Simulation summary

hexagonal NaBeP [#187] by MACE-MPA-0 (machine-learned potential) -> energy of formation -0.47 eV/atom
trigonal ordered Mg0.5Cd0.25Zn0.25Se [#156] by GGA-PBEsol -> energy of formation -0.90 eV/atom
monoclinic Ag2HgGeSSe3 [#8] by PET-MAD-S 1.6+D3(BJ) (machine-learned potential) -> energy of formation -0.26 eV/atom
Hf4Zr3Ti3Cu2 [R-3m] by WC (remark: doubtful: it includes the strain energy of another functional's geometry) -> energy of formation 0.09 eV/atom
orthorhombic NbMoSi [#62] by SCAN+rVV10 (remark: doubtful: it includes the strain energy of another functional's geometry) -> energy of formation -0.50 eV/atom
rhombohedral ordered Mg0.5Cd0.5S0.75Te0.25 [#160] by r²SCAN -> energy of formation -1.06 eV/atom
monoclinic Ba3NF3 [#11] by GGA-PBEsol -> energy of formation -2.67 eV/atom
monoclinic ordered AgInS0.5Te0.5Se [#5] by PET-OMat-S (machine-learned potential) -> energy of formation -0.39 eV/atom
tetragonal La4AgAl [#123] by DFT-LDA (remark: doubtful: it includes the strain energy of another functional's geometry) -> energy of formation -0.16 eV/atom
rhombohedral La6MoO12 [#148] by r2SCAN+D3(BJ) -> energy of formation -3.47 eV/atom
monoclinic ordered Hf0.25Zr0.75SeTe [#8] by rVV10 -> energy of formation -1.06 eV/atom
triclinic Ga2TeSe2 [#1] by GGA-PBEsol -> energy of formation -0.46 eV/atom
orthorhombic MgAu5Al2 [#65] by DFT-LDA (remark: doubtful: it includes the strain energy of another functional's geometry) -> energy of formation -0.37 eV/atom
orthorhombic Nb2MoSiGe [#26] by PET-OMat-S (machine-learned potential) -> energy of formation -0.41 eV/atom
tetragonal Cu2MoSe4 [#121], nanosheet, 1L by optPBE-vdW (remark: doubtful: it includes the strain energy of another functional's geometry) -> energy of formation -0.24 eV/atom
TaCo6Ge6 [P6/mmm] by PET-OMat-S (machine-learned potential) -> energy of formation -0.21 eV/atom